r²SCAN run on PtPdTi₆ [Pm-3, cubic] finished: interband part of Im ε(ω) at a photon energy of 0.5 eV = 71, interband part of Im ε(ω) at a photon energy of 0.75 eV = 66, interband part of Im ε(ω) at a photon energy of 1 eV = 55, interband part of Im ε(ω) at a photon energy of 1.25 eV = 51, interband part of Im ε(ω) at a photon energy of 1.5 eV = 42, interband part of Im ε(ω) at a photon energy of 2 eV = 22
r²SCAN run on Zn₅Cu₂Ba [Immm, orthorhombic] finished: interband part of Im ε(ω) at a photon energy of 0.5 eV = 100, interband part of Im ε(ω) at a photon energy of 0.75 eV = 58, interband part of Im ε(ω) at a photon energy of 1 eV = 46, interband part of Im ε(ω) at a photon energy of 1.25 eV = 37, interband part of Im ε(ω) at a photon energy of 1.5 eV = 27, interband part of Im ε(ω) at a photon energy of 2 eV = 14
r²SCAN run on In₃Pd₄Y [P4/mmm, tetragonal] finished: interband part of Im ε(ω) at a photon energy of 0.5 eV = 41, interband part of Im ε(ω) at a photon energy of 0.75 eV = 18, interband part of Im ε(ω) at a photon energy of 1 eV = 11, interband part of Im ε(ω) at a photon energy of 1.25 eV = 14, interband part of Im ε(ω) at a photon energy of 1.5 eV = 14, interband part of Im ε(ω) at a photon energy of 2 eV = 9.1
r²SCAN run on ZrMg₆Sc₂ [P6/mmm, hexagonal] finished: interband part of Im ε(ω) at a photon energy of 3 eV = 4.9, interband part of Im ε(ω) at a photon energy of 5 eV = 7.1
r²SCAN run on Be₃Ni₂Lu [P6/mmm, hexagonal] finished: interband part of Im ε(ω) at a photon energy of 0.5 eV = 106, interband part of Im ε(ω) at a photon energy of 0.75 eV = 37, interband part of Im ε(ω) at a photon energy of 1 eV = 36, interband part of Im ε(ω) at a photon energy of 1.25 eV = 19, interband part of Im ε(ω) at a photon energy of 1.5 eV = 11, interband part of Im ε(ω) at a photon energy of 2 eV = 11
r²SCAN run on Rh₄Mg₇La₃ [C2/m, monoclinic] finished: interband part of Im ε(ω) at a photon energy of 0.5 eV = 87, interband part of Im ε(ω) at a photon energy of 0.75 eV = 59, interband part of Im ε(ω) at a photon energy of 1 eV = 39, interband part of Im ε(ω) at a photon energy of 1.25 eV = 30, interband part of Im ε(ω) at a photon energy of 1.5 eV = 24, interband part of Im ε(ω) at a photon energy of 2 eV = 18
r²SCAN run on Pd₁₂TiSb₃ [P4/mmm, tetragonal] finished: interband part of Im ε(ω) at a photon energy of 3 eV = 15, interband part of Im ε(ω) at a photon energy of 5 eV = 7.4
r²SCAN run on NiFe₄Ti₅ [P4/mmm, tetragonal] finished: interband part of Im ε(ω) at a photon energy of 0.5 eV = 57, interband part of Im ε(ω) at a photon energy of 0.75 eV = 34, interband part of Im ε(ω) at a photon energy of 1 eV = 26, interband part of Im ε(ω) at a photon energy of 1.25 eV = 24, interband part of Im ε(ω) at a photon energy of 1.5 eV = 23, interband part of Im ε(ω) at a photon energy of 2 eV = 24